{"compound": "Sr3CoPtO6", "space_group": "R-3c", "system": "substitutional Ga impurity at the Pt site (Ga_{Pt}), 1 out of 4", "method": "r2SCAN meta-GGA", "lattice constant a [Å]": 9.597, "lattice constant c [Å]": 11.11, "mean distance from the doped site to its 6 nearest neighbours [Å]": 2.001, "change in volume per atom [%]": -0.797}
{"compound": "Sc3Sn2Si3", "space_group": "P-62m", "method": "PET-OMAD-S (machine-learned potential)", "volume [Å³ per atom]": 19.5}
{"compound": "Be2Zn3SSe4", "space_group": "Cm", "system": "(010)-oriented surface, film thickness 3.8 Å", "method": "PET-MAD-S 1.6+D3(BJ) (machine-learned potential)", "surface energy [J/m²]": 0.50}
{"compound": "NbSn3S8", "space_group": "P2/m", "method": "r2SCAN+D3(BJ)", "lattice constant a [Å]": 5.880, "lattice constant b [Å]": 3.579, "lattice constant c [Å]": 12.84, "density [g/cm³]": 4.338, "mean distance to the nearest neighbour [Å]": 2.519, "β of the conventional cell [°]": 90.51}
{"compound": "Ta3Mo5", "space_group": "R3m", "system": "neutral Ta vacancy defect (Vac_{Ta}) (next to 4 Mo and 4 Ta), 32-atom cell, Ta-rich growth conditions", "method": "DFT (PBEsol)", "formation energy [eV]": 3.52}
{"compound": "Mg2AlBiO6", "space_group": "R3", "system": "neutral Mg vacancy defect (Vac_{Mg}) (site 2 of 2), 40-atom simulation cell", "method": "r2SCAN meta-GGA", "net spin moment of the cell [μB]": 2, "largest spin moment on one atom [μB]": 0.376}
{"compound": "GaAl5As4Sb2", "space_group": "P3m1", "system": "neutral As vacancy defect (Vac_{As}) (site 3 of 4), 48-atom simulation cell", "method": "HSE06 hybrid DFT", "remark": "doubtful", "net spin moment of the cell [μB]": 0.500, "largest spin moment on one atom [μB]": 0.039}
{"compound": "UIrSi3", "space_group": "I4mm", "system": "(100)-oriented surface, film thickness 6.2 Å", "method": "MS0", "remark": "doubtful: it includes the strain energy of another functional's geometry", "surface energy [J/m²]": 1.41}
{"compound": "ScFe4As2", "space_group": "P4_2/mnm", "system": "(100)-oriented surface, film thickness 10.4 Å", "method": "MGGAC", "density of states within about 0.2 eV of the Fermi level [states/eV per atom]": 0.568, "spin polarisation near the Fermi level [%]": -38.20, "largest spin moment on one atom [μB]": 2.904}
{"compound": "LaGaSe2", "space_group": "Cmcm", "method": "r2SCAN+rVV10", "density of states within about 0.2 eV of the Fermi level [states/eV per atom]": 0.140}
{"compound": "MgIrP", "space_group": "P2_1/c", "method": "HSE06 hybrid DFT", "theoretical band gap [eV]": 0.00}
{"compound": "Pb3O4", "space_group": "Pbam", "method": "HSEsol", "theoretical widest gap near the Fermi level [eV]": 1.860, "theoretical gap between filled and empty levels [eV]": 1.860, "observed": "Pb3O4 (red lead, P42/mbc): band gap = 2.14 eV"}